First-principles data

Compound & Symmetry & Method & Energy separation between the two highest valence bands [eV] \\
\hline
KLiSiP2 & C2/m & DFT (r2SCAN) & 0.51 \\
F8 H2 Pb1 Si1 & C2/m & r2SCAN+rVV10 & 0.48 \\
Br8 Rb1 Ta1 Tl2 & P2/m & r2SCAN+rVV10 & 0.42 \\
Cu3 Sb4 Y3 & I-43d & DFT (r2SCAN) & 0.00 \\